Simulation summary

Within rev-vdW-DF2, the band of the bend of OH bonded to Hf (mixed with the torsion of OH bonded to Si; one mode per cell) at the reacting site before the step O-HfCl2(OH)* + H2O → O-HfCl(OH)2* + HCl (earlier: HfCl4 binds at O-H and loses Cl as HCl, then H2O replaces the grafted group's Cl with OH, releasing HCl) on α-cristobalite SiO2(101) with 4.9 single silanols per nm² (1.6 nm² cell) (remark: not checked against measurements) is found to have an infrared intensity per cell for polarization perpendicular to the surface of 19 km/mol.

Within rev-vdW-DF2, the band of the bend of OH bonded to Ga and In (the 2nd highest in wavenumber of 4 such; one mode per cell) at the reacting site before the step O-H* + O-AlCl2* → (O)2AlCl* + HCl (earlier: AlCl3 monomer binds at O-H and loses Cl as HCl) on OH-terminated amorphous InGaZnO₄ (6.9 OH nm⁻²) (1.2 nm² cell) (remark: not checked against measurements; one small patch, and a learned potential made the glass; other bonds also changed, which the equation doesn't show) is found to have an infrared intensity per cell for polarization perpendicular to the surface of 12 km/mol.

Within HSE06-D3(BJ), the band of the scissor of NH2 bonded to Si (2 modes per cell) at the reacting site after the step N-H* + RuCp2 → N-Ru(C5H5)* + CpH on β-Si₃N₄(0001) functionalized with NH₂ at 6.0/nm² and NH at 6.0/nm² (1.5 nm² cell) (remark: not checked against measurements; the product may have lower forms) is found to have an infrared intensity per cell for polarization perpendicular to the surface of 14 km/mol.

The band of the rock of SiH3 bonded to Si (2 modes per cell) at the reacting site after the step Si2H6(g) → Si2H5* + H* (at two bonded surface atoms (bare Si and bare Ge)) on Si(110) with adsorbed H covering the rest of the surface (1.3 nm² cell) was studied in DFT (PBEsol) (remark: not checked against measurements; the product may have lower forms; rough, from few k-points), where its IIR per cell (in-plane, x + y) equals 47 km/mol.

The band of the bend of OH bonded to two Hf (the 2nd highest in wavenumber of 5 such; 4 modes per cell) at the reacting site before the step O-H* + HfCl4 → O-HfCl3* + HCl on (001) facet of monoclinic HfO₂ hydroxylated to 7.6 bridging OH sites per nm² (1.1 nm² cell) was studied in DFT (PBEsol) (remark: not checked against measurements), where its infrared intensity per cell for polarization perpendicular to the surface equals 5.3 km/mol.

Within DFT (PBEsol), the band of the symmetric Mo-C stretch of C bonded to Co, three Mo and O (mixed with the skeletal bend at C bonded to Co, three Mo and O; one mode per cell) at the reacting site after the step CoCp(CO)2 → Co(C5H5)(CO)* + CO* on bare Mo(110) surface (1.1 nm² cell) (remark: not checked against measurements; the product may have lower forms) is found to have an infrared intensity per cell for polarization perpendicular to the surface of 14 km/mol.